{"compound": "clean (0001) surface of ruthenium", "system": "reaction Ru(chd)(CO)3 → Ru(chd)(CO)2* + CO* (Ru(chd)(CO)3 = tricarbonyl(1,3-cyclohexadiene)ruthenium) at a full inhibitor layer of bis(dimethylamino)dimethylsilane (bound by SiMe2(NMe2)2 → SiC6H17N2* + ½ H2; 1.9 per nm²), surface cell area 1.57 nm²", "method": "r2SCAN+rVV10", "remark": "the inhibitors move aside, over an unknown barrier", "reacting Ru-C distance at the transition state (shorter of two) [Å]": 2.58, "longer of the two reacting Ru-C distances at the TS [Å]": 3.00}